Task: estimate the DFT-LDA result for stishovite (SiO2) (P4_2/mnm, No. 136) (uniaxial [110] strain of -3.6%).
Answer: strain energy Es 21.15 meV atom⁻¹ and uniaxial stress σ (positive in tension) -25.75 GPa

Task: estimate the DFT (PBE) result for Sn2Si3Ge5 (Imm2, No. 44) ((001)-plane biaxial strain: +1%).
Answer: strain energy Es 1.571 meV atom⁻¹ and average in-plane normal stress (+ tensile, − compressive) 1.087 GPa